First-principles data

PbSiGe2 in P-4m2, +2.4% uniaxial strain along [100] / DFT-PBEsol (remark: doubtful) / electronic DOS in a window of about ±0.2 eV centered on the Fermi energy: 0.100 states/eV per atom
C1 N7 Zr8 in C2/m, #12 / PET-MAD-S 1.6 (machine-learned potential) / V/N: 12.3 A^3/atom
Mg2 S1 Se1 in P4̄m2, #115, uniaxial [110] strain of -1% / DFT-PBEsol / mean transverse strain ε_trans: 0.423 %
Ba1 Cu1 O3 Sr1 in Imm2, #44 / DFT (LDA) / electronic DOS in a window of about ±0.2 eV centered on the Fermi energy: 0.115 states/eV per atom
Ge3 O8 Si1 in C2/m, #12 / PET-OMAD-S (machine-learned potential) / V/N: 9.0 A^3/atom
Hg1 Pb2 Sn2 Te5 in P4mm, #99, +1% (001) biaxial strain / DFT-PBEsol (remark: doubtful: the k-mesh, or the interpolation on it, may be too coarse) / electronic DOS in a window of about ±0.2 eV centered on the Fermi energy: 0.321 states/eV per atom / E_strained − E_unstrained: 2.142 meV/atom / direction-averaged in-plane stress σip (positive for tension): 1.103 GPa
Ca6 Sn1 Sr1 in P4/mmm, #123 / DFT-PBEsol / formation enthalpy: -0.19 eV per atom
Hf1 Se8 Ti1 Zr2 in P4̄2m, #111 / PBEsol+U (remark: doubtful) / hole effective mass mh* harmonically averaged over directions: 0.143 m_0
Mo1 Nb1 W1 in P3m1, #156 / DFT-PBEsol / electronic DOS in a window of about ±0.2 eV centered on the Fermi energy: 0.480 states/eV per atom / average electron speed at the Fermi level: 8.061 10⁵ m/s
Al3 As2 In1 P2 in R3m, #160, external pressure of 2 GPa / GFN1-xTB (tight binding) / V/N: 22.0 A^3/atom
Ca1 Fe1 Mg4 in Pmma, #51 / DFT-PBE / formation enthalpy: 0.11 eV per atom
N2 Sc1 Y1 in P4/mmm, #123, uniaxial [110] strain of +1% / hybrid DFT (HSE06) / computed smallest valence-to-conduction band gap at the same k-point: 0.947 eV
Mg1 O6 Zn5 in P31m, #157, -2.25% (0001) biaxial strain / DFT (LDA) / CBM effective mass: 0.18 m_0
O4 Ti1 V1 in Cmmm, #65 / DFT-PBEsol / lattice constant a: 6.440 Å / lattice parameter b: 6.501 Å / unit-cell parameter c: 2.875 Å / ρ: 4.492 g/cm³ / mean nearest-neighbour (NN) spacing: 1.919 Å / shortest V–neighbor distance in the first coordination shell: 1.909 Å
CrSi in Pm-3m / SCAN / magnetic moment: 0.96 μB/atom
rutile GeO₂ in P4₂/mnm, #136, external pressure of 16 GPa / GW (G0W0 from PBE) / computed smallest valence-to-conduction band gap at the same k-point: 5.041 eV; vs expt.: GeO2 (rutile, P42/mnm) at ambient pressure: optical gap 5.35 eV (direct-allowed transition)
C, 2D slab, strained +0.8% along both in-plane axes / SCAN / E_strained − E_unstrained: 4.201 meV/atom / mean in-plane 2D stress (positive = tensile): 3.341 N/m
Se in P3121 / PBE+D3(BJ)+SOC / lowest zone-center optical phonon frequency (negative if imaginary): 127.3 1/cm
Al1 Nb1 O6 Pb2 in P4/mmm, #123 / HSE06@PBE / computed smallest valence-to-conduction band gap at the same k-point: 2.466 eV
C3 Ge1 Pb4 in P4̄m2, #115, -2% (001) biaxial strain / DFT (r2SCAN) / electronic DOS in a window of about ±0.2 eV centered on the Fermi energy: 0.154 states/eV per atom / direction-averaged in-plane stress σip (positive for tension): -2.175 GPa
Co2 Ni3 Si10 in Immm, #71, +1% (001) biaxial strain / PET-OMat-S (machine-learned potential) / V/N: 13.1 A^3/atom
Cd1 S2 Se2 Zn3 in P3m1, #156 / DFT-PBEsol / formation enthalpy: -0.66 eV per atom
Fe1 Ni7 in Cmmm, #65, uniaxial [001] strain of -2.4% / DFT-PBEsol / magnetic moment: 0.86 μB/atom
Ge1 Si2 in I4̄m2, #119, uniaxial [001] strain of +2% / PET-OMAD-S (machine-learned potential) / E_strained − E_unstrained: 2.364 meV/atom / stress along the uniaxial loading direction (positive for tension): 1.883 GPa
As1 O3 Tl3 in R3m, #160 / MACE-MPA-0 (machine-learned potential) / formation enthalpy: -0.96 eV per atom
Hf1 Mg4 O8 Zr1 in C2/m, #12 / DFT-PBE / V/N: 12.2 A^3/atom
Ga1 Te1, 2D slab, uniaxial strain of +1.5% in the sheet plane, transverse to the shortest primitive vector / HSE06@PBE / computed smallest valence-to-conduction band gap at the same k-point: 2.180 eV
F3 Li2 Mn1 O1 in C2/m, #12 / PBE+U / V/N: 10.7 A^3/atom
As2 Ba1 Mn2 in I4/mmm, #139, +1% (110) biaxial strain / SevenNet-0 (machine-learned potential) / E_strained − E_unstrained: 1.080 meV/atom / direction-averaged in-plane stress σip (positive for tension): 0.804 GPa
Mo2 S3 Te1 in P3m1, #156, uniaxial [0001] strain of +1.5% / DFT (LDA) / computed Eg: 0.00 eV
Se1 Te2 Zn3 in I4̄m2, #119 / DFT (LDA) / elastic-constant Debye temperature TD: 244.2 K
Ge5 Si3 in R3m, #160, -1.5% (0001) biaxial strain / DFT (LDA) / lattice constant a: 3.858 Å / unit-cell parameter c: 77.16 Å / ρ: 4.481 g/cm³ / mean nearest-neighbour (NN) spacing: 2.371 Å / shortest Si–neighbor distance in the first coordination shell: 2.348 Å / distance from Si to its farthest first-shell neighbor: 2.382 Å